| Compound | Space group | System | Method | Result |
|---|---|---|---|---|
| CH4 (methane) | I-43m | at 0.5 GPa | PBEsol+D3(BJ) | lowest optical phonon at the zone centre (negative if imaginary) 188.6 cm⁻¹ |
| ordered PtSi0.25Ge0.75 | Pmm2 | - | r²SCAN | lowest optical phonon at the zone centre (negative if imaginary) -38.48 cm⁻¹ |
| BiTlF6 | R-3 | - | GGA-PBEsol | lowest optical phonon at the zone centre (negative if imaginary) 66.26 cm⁻¹; mean electronic relative permittivity 3.109; long-wavelength refractive index (mean over directions) 1.763 |
| ordered Ge0.5Si2.5N4 | F-43m | - | GGA-PBEsol | lowest optical phonon at the zone centre (negative if imaginary) 282.7 cm⁻¹; mean lattice thermal conductivity at 300 K 80.92 W/(m K); mean lattice thermal conductivity at 300 K with a single isotope of each element 86.40 W/(m K) |
| PbSi4C | Imm2 | - | HSE | lowest optical phonon at the zone centre (negative if imaginary) 64.75 cm⁻¹ |
| Mo2TaVC2 | Cm | - | GGA-PBEsol | lowest optical phonon at the zone centre (negative if imaginary) 137.6 cm⁻¹; electron-phonon coupling constant λ 0.512; electrons' mean free path at 300 K 3.949 nm |
| GeIn2Te4 | R-3m | - | r2SCAN+rVV10 | lowest optical phonon at the zone centre (negative if imaginary) -56.32 cm⁻¹ |
| Mo3HfCN3 | P4mm | - | GGA-PBEsol | lowest optical phonon at the zone centre (negative if imaginary) -219.2 cm⁻¹ |
| Sc2InYN4 | R3m | - | PET-OMat-S (machine-learned potential) | lowest optical phonon at the zone centre (negative if imaginary) 94.07 cm⁻¹; mean lattice thermal conductivity at 300 K 7.638 W/(m K); lattice thermal conductivity across the c axis at 300 K 8.750 W/(m K); lattice thermal conductivity along the c axis at 300 K 5.413 W/(m K); mean lattice thermal conductivity at 300 K with a single isotope of each element 7.641 W/(m K) |
| Y2CoRu3P4 | C222 | - | r²SCAN | lowest optical phonon at the zone centre (negative if imaginary) 107.0 cm⁻¹ |
| Ti2PtAl3 | P3m1 | - | GGA-PBEsol | lowest optical phonon at the zone centre (negative if imaginary) 55.61 cm⁻¹ |
| ordered Sn0.5Si0.125Ge0.375 | Cm | +0.5% uniaxial strain along [001] | SevenNet-0+D3(BJ) (machine-learned potential) | lowest optical phonon at the zone centre (negative if imaginary) 40.62 cm⁻¹ |